Calculated properties

| compound | system | functional | remark | result |
|---|---|---|---|---|
| interstitial oxygen near the interface between amorphous Al2O3 and the underlying amorphous InGaZn4O7 | 0.6 Å into the amorphous InGaZn4O7 from interface 2, bonded to 1 In + 1 O + 1 Zn at charge 0, bonded to 1 Al + 2 In + 1 Zn at charge -2 | DFT-HSE06 | one site in one model; this method missed its lab check | 17O isotropic hyperfine interaction at the main spin-bearing atom, charge state -1 -52.6 MHz |
| Ga vacancy with added 2 H near the interface of amorphous SiO2 on amorphous InGaZnO4 (model 2) | 2.4 Å into the amorphous InGaZnO4 from interface 1 | DFT-HSE06 | one site in one model; the defect moves or rebonds away from this site; this method missed its lab check | 17O isotropic hyperfine interaction at the main spin-bearing atom, charge state +2 -51.4 MHz |
| interstitial oxygen near the interface between amorphous Al2O3 and the underlying amorphous InGa3Zn2O8 | 2.9 Å into the amorphous Al2O3 from interface 2, bonded to 4 Al at charge +2, bonded to 3 Al at charge -2 | DFT-HSE06 | one site in one model; this method missed its lab check | 17O isotropic hyperfine interaction at the main spin-bearing atom, charge state -1 -58.4 MHz |
| an In vacancy with added H near the interface of amorphous HfO2 on amorphous In2O3 | 3.0 Å into the amorphous In2O3 from interface 1 | DFT-HSE06 | one site in one model; this method missed its lab check | 17O isotropic hyperfine interaction at the main spin-bearing atom, charge state 0 -23.3 MHz |
| interstitial oxygen near the interface between amorphous HfO2 and the underlying amorphous InGaZn4O7 | 1.2 Å into the amorphous HfO2 from interface 1, bonded to 2 O at charge +2, bonded to 2 Hf + 1 Zn at charge -2 | DFT-HSE06 | one site in one model; the defect moves or rebonds away from this site; this method missed its lab check | 17O isotropic hyperfine interaction at the main spin-bearing atom, charge state -1 -65.9 MHz |
| a Ga vacancy with added 3 H near the interface of amorphous Al2O3 on amorphous InGaZnO4 | 0.4 Å into the amorphous InGaZnO4 from interface 1 | DFT-HSE06 | one site in one model; this method missed its lab check | 17O isotropic hyperfine interaction at the main spin-bearing atom, charge state +3 -51.0 MHz |
| interstitial oxygen near the interface between amorphous HfO2 and the underlying amorphous InGaZnO4 | 1.4 Å into the amorphous InGaZnO4 from interface 1, bonded to 1 O at charge +2, bonded to 1 Ga + 3 Zn at charge -2 | DFT-HSE06 | one site in one model; the defect moves or rebonds away from this site; this method missed its lab check | 17O isotropic hyperfine interaction at the main spin-bearing atom, charge state -1 -59.5 MHz |
| an O dangling bond (backed by three Hf) near the interface of amorphous HfO2 on monolayer MoS2 | 2.0 Å into the amorphous HfO2 from interface 1 | HSE06+D3(BJ) | one site in one model; the carrier is trapped on other atoms nearby; this method missed its lab check | 17O isotropic hyperfine interaction at the main spin-bearing atom, charge state 0 -49.0 MHz |